DFT results

HfMoN6Zr4 (space group C2/m) by DFT (r2SCAN) => bulk modulus 163 GPa
Ti2V3Rh (space group R-3m), on the lattice of Hf2V3Rh by SevenNet-0 (machine-learned potential) => bulk modulus 113 GPa
AsLaOPt (space group P4/nmm) by MACE-MPA-0 (machine-learned potential) => bulk modulus 87 GPa
Nb3Zn2 (space group I4/mmm) by DFT (PBEsol) => bulk modulus 140 GPa
FeIr6Ti (space group P-6m2) by DFT (PBEsol) (remark: not the ground state) => bulk modulus 313 GPa
C6H9TlF3NO (space group P2_1/c) by rVV10 => bulk modulus 15 GPa
AlPd2SrZn (space group I-4m2) by hybrid DFT (HSE06) => bulk modulus 73 GPa
AgAl4Pt2Ru (space group R-3m) by MACE-MPA-0 (machine-learned potential) => bulk modulus 169 GPa
GeNTa3 (space group Cmcm) by PET-OMat-S (machine-learned potential) => bulk modulus 221 GPa
N3Sn2Y (space group I4/mmm) by PET-OMAD-S (machine-learned potential) => bulk modulus 137 GPa
Cr6PdGa (space group Pm-3) by PET-OMat-S (machine-learned potential) => bulk modulus 216 GPa
InMo6Si (space group P4/mmm) by PET-OMAD-S (machine-learned potential) => bulk modulus 221 GPa
Al5CdSr4 (space group Amm2) by SevenNet-0 (machine-learned potential) (remark: doubtful: it relaxed to a cell whose proportions differ from the given one's by over 8%) => bulk modulus 32 GPa
Ir2Pb5 (space group C2/c) by DFT (PBEsol) => bulk modulus 86 GPa
LiTi (space group P4/nmm) by PET-MAD-S 1.6 (machine-learned potential) => bulk modulus 32 GPa
AuS2V (space group R-3m) by PET-MAD-S 1.6 (machine-learned potential) => bulk modulus 96 GPa